Relaxed structures from a DFT study of an O vacancy holding one H in amorphous In-Ga-Sn oxide (In:Ga:Sn = 1:1:1)

They can include metastable forms and reference structures, such as a clean host or a free molecule. Learned potentials proposed many of the starting structures, and made any amorphous part.

A periodic cell (Ga19HIn19O94Sn19, charge +1), relaxed in r2SCAN:
152
Lattice="12.4358 0 0 0 12.4358 0 0 0 12.4358" pbc="T T T"
In 8.193 10.469 0.088
O 1.253 1.992 0.152
O 8.076 2.33 0.171
In 2.033 3.95 0.313
O 10.775 9.949 0.264
O 0.741 11.877 0.395
O 12.373 4.639 0.603
Ga 2.472 10.65 0.568
O 9.65 7.666 0.745
O 6.741 8.932 0.666
O 8.864 12.394 0.655
O 2.046 6.218 0.788
O 4.831 6.981 0.846
O 3.92 9.479 0.788
O 6.134 11.491 0.78
Sn 6.793 1.019 1.004
O 10.878 1.889 1.019
Ga 7.837 7.477 1.032
O 6.338 4.563 1.155
O 0.017 7.781 1.374
O 5.115 1.881 1.579
O 9.313 4.716 1.637
Sn 0.219 0.949 1.681
Sn 11.099 3.848 1.877
Sn 10.815 8.815 1.972
Ga 0.775 6.313 2.229
O 2.915 3.814 2.318
O 9.088 10.009 2.305
In 5.162 10.301 2.293
O 2.235 10.775 2.41
Sn 5.095 3.54 2.56
In 4.022 6.933 2.7
O 7.343 0.458 2.839
O 1.919 1.104 2.784
O 12.426 2.684 2.821
O 7.688 7.059 2.822
In 9.402 12.236 2.847
O 11.518 12.105 2.898
O 11.989 5.284 3.125
O 7.169 3.37 3.21
Sn 8.089 5.14 3.239
O 2.041 7.036 3.445
O 4.043 8.85 3.447
O 5.127 5.355 3.496
O 12.424 9.268 3.651
Sn 1.74 3.022 3.813
Sn 2.09 9.291 3.812
O 6.596 10.056 3.817
O 4.455 11.757 3.763
Ga 2.679 12.225 3.778
O 10.148 8.067 3.868
Sn 8.415 9.231 4.128
O 9.269 1.445 4.242
Sn 7.154 1.714 4.408
O 5.081 2.487 4.385
O 9.61 4.372 4.36
O 9.402 10.926 4.845
In 11.988 11.204 4.849
O 1.731 11.085 4.935
O 2.907 4.395 4.999
Ga 11.658 8.176 5.063
Ga 5.626 11.158 5.072
O 2.407 1.604 5.194
In 11.483 4.965 5.217
O 7.354 5.509 5.205
Ga 5.501 5.434 5.322
O 0.348 3.359 5.397
O 0.158 6.682 5.518
O 6.754 0.083 5.552
O 11.901 0.707 5.702
In 2.348 6.396 5.7
O 2.235 8.539 5.683
Ga 10.175 1.43 5.805
O 4.635 6.945 5.79
Sn 3.926 2.813 6.03
O 7.859 9.033 6.048
O 7.505 2.593 6.189
Sn 8.651 4.297 6.221
O 11.452 9.585 6.194
O 4.866 10.118 6.374
O 10.007 5.829 6.574
Ga 8.714 10.978 6.643
Sn 0.855 1.809 6.681
O 5.238 4.228 6.704
O 10.206 3.037 6.774
In 5.984 8.285 6.773
O 9.418 0.31 7.034
O 4.591 1.189 7.004
Ga 2.943 9.571 7.006
O 2.326 3.099 7.339
In 6.687 0.943 7.581
O 2.168 6.265 7.837
O 1.78 0.519 7.912
O 7.339 11.443 7.858
O 4.117 8.545 8.134
Ga 11.439 9.562 8.119
O 8.307 4.297 8.238
O 1.275 9.353 8.166
O 12.04 11.362 8.182
Ga 10.413 6.256 8.312
O 6.275 6.425 8.301
O 11.703 7.598 8.254
O 9.581 10.299 8.279
O 3.184 10.983 8.255
Ga 3.617 0.511 8.398
O 11.945 1.963 8.368
Sn 6.269 4.405 8.545
Ga 9.946 3.223 8.688
Ga 1.078 7.566 8.67
O 6.621 9.114 8.733
In 10.484 0.094 8.814
Ga 1.334 11.28 8.815
O 6.122 2.456 8.9
Ga 4.916 10.141 8.877
O 11.091 4.648 9.004
H 0.094 1.83 9.128
In 3.942 6.755 9.104
In 2.428 3.877 9.157
O 4.308 4.702 9.294
Ga 7.94 10.366 9.333
O 5.111 12.067 9.268
O 9.301 6.833 9.643
O 9.42 1.741 9.673
O 3.249 1.831 9.867
In 7.306 7.4 9.931
O 11.523 9.503 10.106
O 2.115 7.306 10.238
In 5.026 2.693 10.727
O 1.27 4.202 10.72
O 6.526 4.366 10.714
O 4.928 9.823 10.749
O 5.238 7.147 10.789
O 8.441 9.095 10.812
O 7.402 11.426 10.77
O 10.918 0.008 10.945
In 11.73 4.74 11.011
In 1.881 0.64 11.136
O 11.931 6.827 11.136
In 10.262 8.102 11.11
Sn 5.356 11.714 11.284
O 10.037 3.618 11.461
Sn 12.092 10.82 11.488
O 5.931 1.134 11.59
Sn 9.723 1.492 11.796
O 4.002 4.094 11.977
O 7.504 6.378 12.003
Sn 1.147 7.541 11.987
O 1.313 9.536 11.978
O 3.415 11.94 12.004
Sn 5.432 5.516 12.076
Ga 5.079 8.549 12.145
In 8.203 4.353 12.222

A periodic cell (Ga19HIn19O94Sn19, charge +1), relaxed in HSE06:
152
Lattice="12.4358 0 0 0 12.4358 0 0 0 12.4358" pbc="T T T"
In 8.178 10.467 0.092
O 1.281 1.958 0.15
O 8.058 2.303 0.155
In 2.024 3.928 0.304
O 10.744 9.954 0.284
O 0.715 11.863 0.403
Ga 2.476 10.609 0.548
O 12.376 4.596 0.575
O 9.623 7.676 0.738
O 6.736 8.907 0.678
O 8.866 12.387 0.662
O 1.991 6.219 0.752
O 4.803 6.944 0.838
O 3.933 9.462 0.787
O 6.149 11.477 0.785
Sn 6.794 1.002 1.019
O 10.891 1.883 1.024
Ga 7.82 7.439 1.027
O 6.281 4.508 1.116
O 12.413 7.787 1.376
O 5.138 1.852 1.637
Sn 0.231 0.95 1.675
O 9.322 4.665 1.659
Sn 11.12 3.841 1.858
Sn 10.778 8.805 1.969
Ga 0.777 6.341 2.224
O 2.92 3.79 2.312
O 9.096 10.025 2.336
In 5.187 10.27 2.279
O 2.234 10.74 2.384
Sn 5.096 3.529 2.57
In 4.061 6.934 2.719
O 7.378 0.478 2.843
O 1.903 1.092 2.803
O 0.015 2.694 2.798
O 7.686 6.972 2.793
O 11.525 12.134 2.918
In 9.417 12.249 2.856
O 11.998 5.284 3.096
O 7.174 3.372 3.209
Sn 8.131 5.108 3.265
O 2.062 7.056 3.412
O 4.051 8.846 3.429
O 5.118 5.338 3.501
O 0.012 9.284 3.652
O 4.473 11.737 3.711
Ga 2.7 12.175 3.689
Sn 1.741 3.033 3.812
Sn 2.1 9.274 3.798
O 6.607 10.056 3.807
O 10.146 8.11 3.875
Sn 8.429 9.283 4.165
O 9.271 1.432 4.276
Sn 7.16 1.723 4.41
O 5.091 2.523 4.406
O 9.637 4.357 4.387
In 12.057 11.235 4.838
O 9.363 10.953 4.882
O 1.77 11.086 4.896
O 2.882 4.42 5
Ga 5.625 11.156 5.043
Ga 11.671 8.225 5.058
O 2.409 1.665 5.197
In 11.502 4.996 5.196
O 7.379 5.472 5.208
Ga 5.529 5.435 5.317
O 0.336 3.373 5.384
O 6.703 0.111 5.541
O 0.157 6.714 5.48
O 11.925 0.718 5.718
In 2.357 6.415 5.691
O 2.261 8.547 5.663
Ga 10.191 1.429 5.828
O 4.669 6.949 5.77
Sn 3.914 2.846 6.034
O 7.843 8.993 6.041
O 7.519 2.586 6.186
Sn 8.67 4.283 6.234
O 11.473 9.638 6.186
O 4.86 10.106 6.33
O 10.031 5.8 6.585
Sn 0.878 1.838 6.67
O 5.243 4.236 6.699
Ga 8.749 11.008 6.684
O 10.186 3.014 6.832
In 5.982 8.294 6.769
O 4.578 1.234 7.025
Ga 2.983 9.576 6.983
O 9.488 0.301 7.076
O 2.324 3.128 7.357
In 6.658 0.962 7.558
O 2.169 6.356 7.795
O 1.796 0.507 7.866
O 7.361 11.489 7.861
O 4.132 8.549 8.134
O 1.303 9.392 8.137
Ga 11.386 9.587 8.127
O 8.27 4.311 8.232
O 11.692 7.637 8.242
O 3.211 10.985 8.241
O 12.026 11.358 8.246
Ga 10.411 6.284 8.31
O 6.275 6.431 8.312
O 9.551 10.244 8.272
Ga 3.622 0.498 8.394
O 12.024 1.968 8.382
Sn 6.237 4.424 8.546
Ga 1.072 7.619 8.631
Ga 9.869 3.275 8.722
O 6.612 9.138 8.731
In 10.569 0.202 8.835
Ga 1.349 11.278 8.783
O 6.129 2.472 8.896
Ga 4.906 10.131 8.909
O 11.035 4.67 9.036
H 0.209 1.802 9.099
In 3.894 6.768 9.105
In 2.468 3.778 9.221
O 4.281 4.731 9.259
Ga 7.93 10.381 9.333
O 5.104 12.054 9.292
O 9.281 6.881 9.612
O 9.452 1.774 9.709
O 3.27 1.804 9.878
In 7.287 7.412 9.919
O 11.514 9.504 10.135
O 2.063 7.325 10.221
In 5.058 2.666 10.726
O 1.253 4.179 10.711
O 6.5 4.353 10.708
O 5.218 7.13 10.787
O 8.417 9.095 10.825
O 4.933 9.81 10.769
O 7.388 11.416 10.782
O 10.911 0.015 10.965
In 11.721 4.724 11.009
In 1.877 0.591 11.135
In 10.233 8.104 11.103
O 11.881 6.811 11.155
Sn 5.354 11.698 11.298
O 10.02 3.625 11.506
Sn 12.055 10.816 11.519
O 5.895 1.114 11.631
Sn 9.726 1.496 11.821
O 3.971 4.076 11.916
O 7.484 6.345 11.998
Sn 1.098 7.534 11.967
O 1.282 9.522 11.986
O 3.413 11.909 12.009
Sn 5.402 5.491 12.057
Ga 5.079 8.518 12.152
In 8.174 4.33 12.254
